First-principles data

crystal  space group  case  functional  result
AlGaN2  P3m1  -0.5% strain applied along the [1-100] axis  SevenNet-0 (machine-learned potential)  strain energy 0.230 meV atom⁻¹; uniaxial normal stress (compression negative) -1.315 GPa
AuCu3-type LuGa3  -  -  LAK  density of electronic states g(E) within roughly 0.2 eV on either side of the Fermi level 0.362 states/eV per atom